Formula & Functional & Remark & 0 K thermochemical limit for the reaction [eV] \\
\hline
the gas-phase dissociative ionization e⁻ + SiMe2(OEt) → SiMe2 + OEt⁺ (rearranged) + 2 e⁻ & PBE0-D3(BJ)//ωB97X-D3(BJ) & not checked against measurements & 10.13 \\